Calculated properties

DFT-LDA run on CrO3 (space group Ama2) (remark: doubtful) finished: electron effective mass = 6.01 mₑ
GGA-PBEsol run on ordered Si0.5Ge0.5 (space group P3m1), (10-10) in-plane biaxial strain of +2%, no out-of-plane cell relaxation (remark: doubtful: the gap is so narrow that the bands may be inverted) finished: electron effective mass = 0.14 mₑ